Simulation summary

[r2SCAN+rVV10] non-crystalline GeS2, reaction S-S + HBr → S-Br + H-S of one molecule with one S-S bond, at one 2.06 Å bond picked as typical, with the attacked S bonded to 2 S, and the leaving S to 1 S and 1 Ge at an angle of 96° to the bond, in the product (remark: a learned potential made the glass): distance from the attacked S to the leaving S = 3.02 Å, distance from the attacked S to the molecule's Br = 2.25 Å, distance from the molecule's Br to the transferred H = 5.85 Å, distance from the leaving S to the transferred H = 1.35 Å